Simulation summary

| compound | symmetry | method | net magnetization [μB per atom] |
|---|---|---|---|
| RbZnPO4 | P2_1, no. 4 | DFT-r2SCAN | 0.0 |